Calculated properties

the prereaction complex for the ligand exchange SiH3Br(g) + AlH3(g) → SiH4(g) + AlH2Br(g) (singlet spin state) was studied in ωB97X-D3(BJ), where its Al-Br internuclear distance for the bond formed in going from reactants to products equals 2.65 angstrom and its MBO(Al–Br) for the bond formed during the reaction equals 0.34.